formula  space group  functional  calculated band gap [eV]
rhombohedral SnGe4Te5  R3m  r2SCAN+rVV10  0.46